DFT results

Compound & Symmetry & System & Functional & Remark & Energy of substitution [eV] \\
\hline
IrTa & Pmma, #51 & point defect $\mathrm{Ca_{Ta}}$ (site 1 of 2), 1 in every 12 substituted & DFT (PBEsol) & - & 2.15 \\
hexagonal SnTi$_3$ & - & point defect $\mathrm{Ni_{Sn}}$, 1 in every 6 substituted & mBEEF & - & 1.46 \\
MnCo2Al & Fm-3m & Mo substituting for Mn, 1 in 8 & r2SCAN meta-GGA & - & -0.07 \\
HfZrAg & P4/nmm & Pb substituting for Ag, 1 in 8 & BEEF-vdW & doubtful: it includes the strain energy of another functional's geometry & 0.10 \\